Relaxed structures from a DFT study of the gas-phase protolysis ScBr3 + CH3SH → Sc(CH3S)Br2 + HBr

They can include metastable forms and fragments. Learned potentials proposed many of the starting structures.

A free molecule (2 Br, 1 C, 3 H, 1 S and 1 Sc atoms, singlet), relaxed in ωB97X-D3(BJ):
8
pbc="F F F"
Sc 1.255 0.348 -0.534
Br 2.188 -1.732 -1.378
Br 0.81 2.241 -1.993
C -0.94 -0.209 0.731
H -1.217 -1.215 1.071
H -1.794 0.475 0.82
H -0.793 -0.324 -0.379
S 0.49 0.418 1.662

The reactants' complex (3 Br, 1 C, 4 H, 1 S and 1 Sc atoms, singlet), relaxed in ωB97X-D3(BJ):
10
pbc="F F F"
Sc -1.344 0.896 0.855
Br -2.963 2.283 -0.311
Br 0.597 2.012 1.829
Br -1.976 -1.264 1.792
C 1.16 -1.047 -0.453
H 1.873 -1.376 -1.219
H 1.652 -0.434 0.312
H 0.691 -1.919 0.022
S -0.186 -0.128 -1.237
H 0.495 0.977 -1.59
